[r2SCAN+D3(BJ)] tetragonal Hf5N4 [#87], (1 0 0) surface plane, slab thickness = 7.1 Å (remark: doubtful: it includes the strain energy of another functional's geometry): E_surf = 2.62 J m⁻²